Compound & Symmetry & System & Functional & Calculated widest gap in the density of states around E$_F$ [eV] & Calculated E$_{gap}$ (HOMO-LUMO) [eV] \\
\hline
N$_2$STh$_2$ & No. 164 & S-site Br (BrS), substitution level 1/6 & DFT (r2SCAN) & 1.641 & 0.000 \\